Calculated properties

[HSE] near-interface carbon interstitial in Al2O3/4H-SiC(0001), 2.8 Å into the amorphous Al2O3 from interface 1, the Si face, (0001), of 4H-SiC against Al2O3, bonded to 1 Al + 2 O at charge +2, bonded to 2 Al + 1 H + 1 O at charge -2 (remark: one site in one model; its rebonding leaves an atom further out short of a bond; the defect moves or rebonds away from this site; its depth differs with its charge; this method missed its lab check; includes rebonding): mass-weighted displacement ΔQ between charge states +2 and 0 = 10.6 amu^½ Å
[DD-r2SCAN] carbon (Fd-3m), vacancy complexed with a substitutional boron impurity, M_tot = 1 μ_B at q = 0, M_tot = 2 μ_B at q = -1: mass-weighted displacement ΔQ between charge states 0 and -1 = 0.56 amu^½ Å, max. atomic displacement, 0/-1 = 0.13 Å
[HSE] diamond-cubic Ge (Fd-3m), W on Ge's site, net spin 2 μB at charge 0 and 1 μB at charge -1 (remark: the spin is unsure): mass-weighted displacement ΔQ between charge states 0 and -1 = 1.14 amu^½ Å, max. atomic displacement, 0/-1 = 0.05 Å
[DD-r2SCAN] hafnium(IV) oxide (Pca21), strontium dopant on a hafnium site, M_tot = 0 μ_B at q = 0, M_tot = 1 μ_B at q = -1 (remark: one charge is never the lowest (negative U)): mass-weighted displacement ΔQ between charge states 0 and -1 = 6.66 amu^½ Å, max. atomic displacement, 0/-1 = 0.46 Å
[HSE] H interstitial defect in the vicinity of the orthorhombic HfO2(100)/a-Al2O3 interface, 1.5 Å into the orthorhombic HfO2 from interface 1, bonded to 1 Hf + 1 O at charge +1, bonded to 2 Hf at charge -1 (remark: one site in one model; this method missed its lab check; includes rebonding): mass-weighted displacement ΔQ between charge states +1 and -1 = 11.0 amu^½ Å
[HSE] oxygen interstitial near the heterointerface of an amorphous La2O3 film on amorphous SiO2, distance to interface 1 = 5.3 Å, in a-La2O3, local coordination 3 La + 1 O at q = +2, 4 La at q = -2 (remark: one site in one model; a metastable level; includes a wider rearrangement of the stack; this method missed its lab check; includes rebonding): mass-weighted displacement ΔQ between charge states 0 and -1 = 20.3 amu^½ Å
[DD-r2SCAN] elemental silicon-I, substitutional tin impurity complexed with a substitutional selenium impurity, M_tot = 0 μ_B at q = +2, M_tot = 1 μ_B at q = +1: mass-weighted displacement ΔQ between charge states +2 and +1 = 0.83 amu^½ Å, max. atomic displacement, +2/+1 = 0.05 Å
[DD-r2SCAN] ZnTe (F-43m), Ge on Zn's site, net spin 0 μB at charge +2 and 1 μB at charge +1: mass-weighted displacement ΔQ between charge states +2 and +1 = 3.30 amu^½ Å, max. atomic displacement, +2/+1 = 0.12 Å
[HSE] wurtzite gallium mononitride (P63mc), manganese dopant on a gallium site complexed with a fluorine dopant on a nitrogen site, M_tot = 4 μ_B at q = +2, M_tot = 5 μ_B at q = +1: mass-weighted displacement ΔQ between charge states +2 and +1 = 1.73 amu^½ Å, max. atomic displacement, +2/+1 = 0.17 Å
[HISS] monoclinic zirconium(IV) oxide, silver dopant on a zirconium site, M_tot = 1 μ_B at q = 0, M_tot = 0 μ_B at q = -1 (remark: one charge is never the lowest (negative U); the same atoms are lower as another defect): mass-weighted displacement ΔQ between charge states 0 and -1 = 2.84 amu^½ Å, max. atomic displacement, 0/-1 = 0.19 Å
[r²SCAN] beta-trisilicon tetranitride, interstitial hydrogen atom complexed with a titanium dopant on a silicon site, net magnetization 1 μB (q = 0), 0 μB (q = -1), metastable geometry for q = 0: mass-weighted displacement ΔQ between charge states 0 and -1 = 2.94 amu^½ Å, max. atomic displacement, 0/-1 = 1.14 Å
[r²SCAN] alpha-quartz silicon(IV) oxide (P3221), phosphorus dopant on a silicon site complexed with a carbon dopant on an oxygen site, M_tot = 2 μ_B at q = +1, M_tot = 1 μ_B at q = 0: mass-weighted displacement ΔQ between charge states +1 and 0 = 1.79 amu^½ Å, max. atomic displacement, +1/0 = 0.22 Å
[DD-r2SCAN] beta-Ga2O3 (C2/m), Mo on Ga's site, on the Ga site with 4 O neighbours at a mean 1.84 Å, net spin 0 μB at charge +3 and 1 μB at charge +2, in a metastable form at charge +2: mass-weighted displacement ΔQ between charge states +3 and +2 = 2.91 amu^½ Å, max. atomic displacement, +3/+2 = 0.21 Å
[r²SCAN] 2H-tungsten(IV) selenide, tungsten vacancy, M_tot = 3 μ_B at q = -1, M_tot = 2 μ_B at q = -2 (remark: the spin is unsure; an unsure charge correction): mass-weighted displacement ΔQ between charge states -1 and -2 = 3.46 amu^½ Å, max. atomic displacement, -1/-2 = 0.16 Å
[HSE] near-interface O vacancy in a-SiO2/β-Ga2O3(-201), 1.7 Å from interface 2 on the β-Ga2O3 side, 3-fold Ga-coordinated site (remark: one site in one model; a nearby site is lower; a lower state of another sort isn't counted; not converged with the cell's size; this method missed its lab check; includes rebonding): mass-weighted displacement ΔQ between charge states +2 and 0 = 12.3 amu^½ Å
[r²SCAN] hafnium zirconate (Pc), strontium dopant on a hafnium site, M_tot = 1 μ_B at q = +1, M_tot = 0 μ_B at q = 0 (remark: the same atoms are lower as another defect): mass-weighted displacement ΔQ between charge states +1 and 0 = 2.70 amu^½ Å, max. atomic displacement, +1/0 = 0.27 Å
[HSE] sapphire (aluminum(III) oxide), interstitial molybdenum atom, M_tot = 2 μ_B at q = +2, M_tot = 1 μ_B at q = +1: mass-weighted displacement ΔQ between charge states +2 and +1 = 0.97 amu^½ Å, max. atomic displacement, +2/+1 = 0.07 Å
[DD-r2SCAN] red copper oxide (Pn-3m), interstitial hydrogen atom, net magnetization 0 μB (q = +1), 1 μB (q = 0), metastable geometry for q = +1: mass-weighted displacement ΔQ between charge states +1 and 0 = 1.56 amu^½ Å, max. atomic displacement, +1/0 = 0.06 Å
[HISS] cubic zinc monoselenide, lead dopant on a zinc site, M_tot = 0 μ_B at q = +2, M_tot = 1 μ_B at q = +1: mass-weighted displacement ΔQ between charge states +2 and +1 = 2.77 amu^½ Å, max. atomic displacement, +2/+1 = 0.12 Å
[HISS] indium gallium zinc oxide (P2/m), tin dopant on an indium site complexed with a lithium dopant on a zinc site, cations ordered, In site, first shell of 6 O with mean distance 2.19 Å, m_tot = 2 μB at q = +2 and 1 μB at q = +1 (remark: the pair isn't bound at some charges): mass-weighted displacement ΔQ between charge states +2 and +1 = 2.98 amu^½ Å, max. atomic displacement, +2/+1 = 0.16 Å
[DD-r2SCAN] zinc-blende GaAs (F-43m), Cl on As's site, net spin 0 μB at charge +2 and 1 μB at charge +1 (remark: one charge is never the lowest (negative U)): mass-weighted displacement ΔQ between charge states +2 and +1 = 4.50 amu^½ Å, max. atomic displacement, +2/+1 = 0.57 Å
[HSE] 4H-carborundum (P63mc), interstitial fluorine atom complexed with a magnesium dopant on a silicon site, at the h site of Si, total magnetic moment 1 μ_B for q = -2 and 0 μ_B for q = -3 (remark: one charge is never the lowest (negative U); the pair isn't bound at some charges): mass-weighted displacement ΔQ between charge states -2 and -3 = 1.36 amu^½ Å, max. atomic displacement, -2/-3 = 0.18 Å
[HISS] tetragonal strontium titanium trioxide (I4/mcm), nickel dopant on a titanium site, M_tot = 1 μ_B at q = -1, M_tot = 2 μ_B at q = -2 (remark: one charge is never the lowest (negative U); depends on the cell's size; may include a distortion of the host itself): mass-weighted displacement ΔQ between charge states -1 and -2 = 2.71 amu^½ Å, max. atomic displacement, -1/-2 = 0.17 Å